{"formula": "tetragonal Ga2Au2Ba", "sg": "I4/mmm", "xc": "DFT-PBEsol", "volume per atom [A^3/atom]": 22.4}